When the removal of one surface atom as SiCl4(g) on silicon (110), monolayer hydrogen-terminated (one H per top Si atom), after 7.2 H per nm² are replaced by chlorine (1.25 nm² cell) is calculated with HSE06//r²SCAN+rVV10 (remark: not checked against measurements; an upper bound), the removal energy (at the easiest site found, with any ligands taken from the surface) is 3.58 eV.

We ran r²SCAN+rVV10 on the removal of one surface atom as Cu(g) on Cu(111) surface carrying 9.1 adsorbed nitrogen atoms per nm², with no termination before adsorption (0.66 nm² cell) (remark: not checked against measurements; a rebuilt layer, which a real surface needn't reach; an upper bound; r2SCAN+rVV10's magnetism here may be an artefact) and found that its removal energy (at the easiest site found, with any ligands taken from the surface) is 4.51 eV.

We ran RPBE//r²SCAN+rVV10 on the removal of one surface atom as ZnF2(g) on InGaZnO4 (amorphous, initially bare) after 2-for-1 substitution of F for O at 0.9 O sites per square nanometer (1.16 nm² cell) (remark: not checked against measurements; an upper bound; one patch of a glass that a learned potential made) and found that its removal energy (at the easiest site found, with any ligands taken from the surface) is 2.94 eV.

When the removal of one surface atom as AlCl(g) on Al(111) surface carrying 14.5 adsorbed chlorine atoms per nm², with no termination before adsorption (0.83 nm² cell) is calculated with RPBE//r²SCAN+rVV10 (remark: not checked against measurements; a rebuilt layer, which a real surface needn't reach; an upper bound), the removal energy (at the easiest site found, with any ligands taken from the surface) is 1.87 eV.

When the removal of one surface atom as H2O(g) on HF/a-Al2O3 (coverage 9.9 nm⁻², clean starting surface) (1.11 nm² cell) is calculated with rev-vdW-DF2//r²SCAN+rVV10 (remark: not checked against measurements; a rebuilt layer, which a real surface needn't reach; an upper bound; one patch of a glass that a learned potential made; the slab may be too thin), the removal energy (at the easiest site found, with any ligands taken from the surface) is 0.85 eV.

When the removal of one surface atom as RuO2F2(g) on Ru(0001) surface with a (2×2) quarter-monolayer oxygen overlayer at hcp sites and 4.0 subsequently adsorbed fluorine atoms per nm² (1.01 nm² cell) is calculated with rev-vdW-DF2//r²SCAN+rVV10 (remark: not checked against measurements; an upper bound), the removal energy (at the easiest site found, with any ligands taken from the surface) is 8.04 eV.

We ran r²SCAN+rVV10 on the removal of one surface atom as SiF3(g) on Si0.5Ge0.5(100)-(2×1), with one H on each dimer atom, after adsorbing 2.4 HF per nm² (1.23 nm² cell) (remark: not checked against measurements; a rebuilt layer, which a real surface needn't reach; an upper bound; one random arrangement of the alloy) and found that its removal energy (at the easiest site found, with any ligands taken from the surface) is 3.08 eV.

We ran RPBE//r²SCAN+rVV10 on the removal of one surface atom as H2O(g) on HCl/a-HfO2 (coverage 2.5 nm⁻², clean starting surface) (1.20 nm² cell) (remark: not checked against measurements; a rebuilt layer, which a real surface needn't reach; an upper bound; one patch of a glass that a learned potential made) and found that its removal energy (at the easiest site found, with any ligands taken from the surface) is 0.67 eV.

When the removal of one surface atom as SiF4(g) on β-Si3N4(0001) with 6.0 OH and 6.0 NH per nm², after replacing 6.0 OH per nm² by F (1.50 nm² cell) is calculated with HSE06//r²SCAN+rVV10 (remark: not checked against measurements; an upper bound; the starting surface has a lower form), the removal energy (at the easiest site found, with any ligands taken from the surface) is 8.25 eV.

When the removal of one surface atom as NH3(g) on AlN(10-10), with one OH on each top Al and one H on each top N, after adsorbing 4.3 HCl per nm² (0.93 nm² cell) is calculated with HSE06//r²SCAN+rVV10 (remark: not checked against measurements; a rebuilt layer, which a real surface needn't reach; an upper bound; the starting surface has a lower form), the removal energy (at the easiest site found, with any ligands taken from the surface) is 2.10 eV.

We ran rev-vdW-DF2//r²SCAN+rVV10 on the removal of one surface atom as GeH(g) on Ge(100) slab with H surface coverage of 4.7 atoms per square nanometre, built from the bare p(2×2) surface with buckled dimers (1.28 nm² cell) (remark: not checked against measurements; an upper bound) and found that its removal energy (at the easiest site found, with any ligands taken from the surface) is 5.04 eV.

We ran RPBE//r²SCAN+rVV10 on the removal of one surface atom as SiBr4(g) on Br-adsorbed NiSi(010) (10.6 atoms/nm² on the bare surface, Pnma setting with b shortest) (1.13 nm² cell) (remark: not checked against measurements; a rebuilt layer, which a real surface needn't reach; an upper bound; the starting surface has a lower form) and found that its removal energy (at the easiest site found, with any ligands taken from the surface) is -0.54 eV.